First-principles data

Q: What does dielectric-dependent range-separated hybrid r2SCAN give for substrate-free 1L 1T-PtSe2 containing an intralayer Co interstitial (remark: the same atoms are lower as another defect; such values missed their lab check)?
A: The transition level ε(+/0) measured from the VBM is 0.41 eV, the transition level ε(+/0) measured down from the CBM is 2.06 eV and the ε(+1/0) − E_vac is -6.03 eV.